DFT results

r²SCAN+rVV10 run on substrate-free Hf0.5Zr0.5O2 film with a thickness of 3 cation layers, cut parallel to the (111) plane of the polar Pca21 crystal, polar axis: c, ordering: alternate Hf and Zr planes, adsorbates: none (remark: not checked against measurements) finished: energy of the crystal that it was cut from relative to the bulk monoclinic (P21/c) phase = 38.7 meV per cation, vacuum level at the polarization's positive face minus that at its negative face = -0.88 eV
LDA on r²SCAN+rVV10 geometries run on unsupported (111) nanosheet comprising 5 cationic layers of orthorhombic Pbcn-ZrO2, Miller indices refer to a 5.0 × 5.6 × 5.2 Å cell, 2 O per 48 Å² cell on each surface replaced by 2 F each (remark: not checked against measurements) finished: energy of the crystal that it was cut from relative to the bulk monoclinic (P21/c) phase = 198.1 meV per cation
r²SCAN+rVV10 run on substrate-free film of 5 cation planes cleaved parallel to (111) from a rhombohedral HfO2 crystal (R3), indexed on a 5.1 × 5.1 × 5.1 Å cell, with 1 × (OH⁻ added on the positive face and H⁺ added on the negative face) per 44 Å² cell, faces named by its polarization as cut (remark: not checked against measurements) finished: energy of the crystal that it was cut from relative to the bulk monoclinic (P21/c) phase = 189.1 meV per cation